Computed values

At the PBEsol level, N3 Ti1 W1 Zr1 (space group P3m1, No. 156) shows a volume of 10.3 Å³ per atom.

At the PBEsol level, Si2CGe (space group Pm) (at 1.5 GPa) shows a density of states within about 0.2 eV of the Fermi level of 0.076 states/eV per atom.

According to PET-OMat-S+D3(BJ) (machine-learned potential), Al1 Ga2 N3 (space group P3m1, No. 156) (P3m1 order with 33% unlike pairs) has a formation energy of -0.92 eV per atom.

At the PBEsol level, SnLa2TiO6 (space group R-3) shows a formation energy of -2.90 eV per atom.

According to PBE, CuZr (space group Cm) (+0.75% biaxial strain in the (001) plane) has a density of states within about 0.2 eV of the Fermi level of 1.036 states/eV per atom, an energy relative to the unstrained cell of 0.509 meV/atom and a mean in-plane stress, positive in tension of 0.918 GPa.

According to PBEsol, Hg1 S2 Zn1 (space group R3m, No. 160) has a volume of 22.2 Å³ per atom.

At the PBEsol level, 2H-CuAlO2 (at 12 GPa) shows a calculated smallest direct gap of 2.449 eV.

At the PBE+D3(BJ) level, Ge1 P2 Pb1 (space group P3m1, No. 156) (-1.2% biaxial strain in the (0001) plane) shows a volume of 26.4 Å³ per atom.

At the HSE06@PBE level, Cd1 O6 Pb1 S2 (space group Pm, No. 6) shows a calculated smallest direct gap of 4.594 eV.

At the revPBE level, Cr3 Si1 (space group Fm-3m, No. 225) (remark: doubtful) shows a magnetic moment of 0.47 μB per atom.

According to SevenNet-0 (machine-learned potential), Ni1 Pt1 Ru2 (space group P3m1, No. 156) (remark: without LO-TO splitting) has a highest zone-center phonon of 261 cm⁻¹.

At the PET-OMat-S (machine-learned potential) level, P1 Ta1 (space group P-6m2, No. 187) shows a formation energy of -0.92 eV per atom.

At the PBEsol+SOC level, Al4 As3 P1 (space group Amm2, No. 38) (on the lattice of Ga4PAs3) shows an electron effective mass of 0.30 electron masses.

At the PBEsol level, Al4 Sr1 (space group I4/mmm, No. 139) (-1.5% biaxial strain in the (110) plane) shows a strain normal to the (110) plane of 1.018 %.

At the MACE-MPA-0 (machine-learned potential) level, Hf1 O4 W1 (space group Pc, No. 7) (-1.5% biaxial strain in the (100) plane) shows a mean in-plane stress, positive in tension of -4.748 GPa.

At the PBE level, La2 O6 Sc1 Ti1 (space group P4/mmm, No. 123) shows a calculated band gap of 0.00 eV.

According to LDA, Gd1 Sm1 (space group P63/mmc, No. 194) has a magnetic moment of 7.26 μB per atom.

According to HSE06, Hf1 Se8 Ti2 Zr1 (space group Pm, No. 6) (remark: doubtful: the step to a band edge, which was taken from another method's bands, may not hold here) has a calculated band gap of 1.11 eV.

According to LDA, Al1 Nb1 O4 (space group Pbcn, No. 60) has a hole mass (harmonic mean over directions) of 1.421 m_e.

According to PBEsol, V2ReRu (space group Fm-3m) (remark: without LO-TO splitting) has a highest zone-center phonon of 247 cm⁻¹.

At the rev-vdW-DF2 level, C3 Ge1 Si3 Sn1 (space group P3m1, No. 156) shows a formation energy of -0.01 eV per atom.

At the PET-OMat-S (machine-learned potential) level, Hf1 O4 Zr1 (space group Pc, No. 7) (-1% biaxial strain in the (010) plane) shows a volume of 11.3 Å³ per atom.

According to SCAN, Au4 In1 Sb1 (space group F-43m, No. 216) (at 8 GPa) has a volume of 18.9 Å³ per atom.

At the LDA level, PFeNi2O6 (space group R3) shows a magnetic moment of 0.50 μB per atom.

According to MACE-MPA-0 (machine-learned potential), KBaSnNbO6 (space group F-43m) has a volume of 14.0 Å³ per atom.

At the PBE+D3(BJ) level, rock-salt CaSe (space group Fm-3m) (+2.25% shear strain between [001] and [110]) shows a calculated band gap of 1.94 eV. When unstrained CaSe (NaCl type, Fm-3m) is measured, the band gap is 3.85 eV (single crystal, 2 K, indirect, X conduction band to Gamma valence band).

According to r2SCAN, IrNiGeSi (space group Pmc21) has a density of states within about 0.2 eV of the Fermi level of 0.320 states/eV per atom.

According to r2SCAN+D3(BJ), Nb1 S4 Se4 W3 (space group Pm, No. 6) (+1.5% uniaxial strain along [010], other dimensions held) has a mean distance to the nearest neighbour of 2.451 Å, a shortest distance from Nb to its first shell of neighbours of 2.439 Å and a longest distance from Nb to its first shell of neighbours of 2.588 Å.

At the PBE level, B2 AlRu (space group Pm-3m) (remark: without LO-TO splitting) shows a highest zone-center phonon of 309 cm⁻¹.

According to PBEsol, cubic ZrN has a formation energy of -1.97 eV per atom. Measurements on it find a formation enthalpy of -87 kcal/mol, or -1.89 eV/atom (298 K).

At the r2SCAN level, O8 Si3 Sn1 (space group C2/m, No. 12) shows a hole mass (harmonic mean over directions) of 1.334 m_e.

According to PBE, Al1 O6 Sc1 Y2 (space group P4/mmm, No. 123) has a density of 4.932 g/cm³, a mean distance to the nearest neighbour of 2.048 Å, a lattice constant a of 3.897 Å, a lattice constant c of 7.663 Å and a mean distance from the Y site to its 12 nearest neighbours of 2.741 Å.